At the HSE06 ΔSCF on r²SCAN+rVV10 geometries level, an N atom (bonded to 2 C and Hf) of intact adsorbed HfCp(NMe2)3 on a-HfO2 (6.7 F/nm²) (coverage 0.84 × 10¹⁴ cm⁻²) (remark: not checked against measurements; one small patch, and a learned potential made the glass; the surface is metastable, as it has a lower form) shows a core-level shift of N 1s, referenced to N bonded to 2 C and Hf in isolated HfCp(NMe2)3, mean of 3 such atoms of 0.85 eV.